rhombohedral Bi2SnSe4(0001) slab (R-3m) by r2SCAN+rVV10 → E_vac − E_VBM 5.84 eV
Li2B12H12 (Fm-3) by r²SCAN → enthalpy of formation -0.30 eV atom⁻¹
orthorhombic BeB2C2 (Pmmn) by r²SCAN → ρ 2.33 g cm⁻³, ΔE vs. competing phases 12 meV/atom, atomization energy per atom 6.43 eV atom⁻¹
orthorhombic SrAl2Se4 (Fddd) by r²SCAN → modulus of rigidity 22 GPa, modulus of elasticity in tension 55 GPa
hexagonal AcFe2H6(10-10) slab (P6/mmm) by r²SCAN → E_surf 1.16 J m-2
tetragonal BaAgSeF (P4/nmm) by HSE → computed direct band gap 2.27 eV
hexagonal BaCaPt8B2 (P6/mmm) by r²SCAN → ρ 14.56 g cm⁻³, ΔE vs. competing phases -25 meV/atom, atomization energy per atom 5.86 eV atom⁻¹, N(EF) 0.43 per eV per atom
Mg2HgTe2Se (Cmc21) by r2SCAN+rVV10 → ρ 5.13 g cm⁻³, ΔE vs. competing phases 82 meV/atom, atomization energy per atom 2.81 eV atom⁻¹
LaHf3N4 (P63/mmc) by r²SCAN → modulus of rigidity 145.9 GPa, modulus of elasticity in tension 357 GPa
A15 Mo3Ge (Pm-3n) by r²SCAN → cell volume per atom 15.0 Å^3/atom
triclinic CaPO3F·2H2O (P-1) by HSE06+D3 → computed bandgap 7.19 eV
orthorhombic Mn5Co6Al (Cmmm) by PBEsol+DMFT at 600 K with a fixed double counting, paramagnetic → DMFT-calculated electronic gap of the paramagnet 0.0 eV, maximum DMFT instantaneous local moment √⟨m_z²⟩ 3.46 Bohr magnetons, maximum persistent local magnetic moment along one axis in the paramagnetic state (DMFT) 3.23 Bohr magnetons